{"compound": "gaseous MoO(OH)2", "system": "name: dihydroxooxomolybdenum", "method": "PBE0-D3(BJ)//ωB97X-D3(BJ)", "remark": "the singlet is spin-contaminated, so the true gap may differ much; a ground state's spin is unsure", "singlet–triplet electronic energy gap (E_S − E_T) [eV]": 0.18}
{"compound": "(2×1)-reconstructed Si(100) surface with each dimer atom capped by one H", "system": "surface Si atom (bonded to 3 Si, and to C of the adsorbate; level with the adsorbate-free surface's top heavy atom) beside reacted CH2 (turned into CH3 (with H from the slab, on Si)), adsorption density 0.85 nm⁻²", "method": "PBEsol ΔSCF on r2SCAN+rVV10 geometries", "remark": "other products may be lower", "Si 2p3/2 BE (vs. E_vac of the adsorbate-free surface, one-point calibration to experiment) [eV]": 104.25, "XPS chemical shift of Si 2p3/2 from the substrate component [eV]": 0.26}